RuB (P-6m2) / r2SCAN / V/N: 10.1 Å3/atom
trigonal SrZrTeO6 (P312, trigonal) / HSE06 / V/N: 14.9 Å3/atom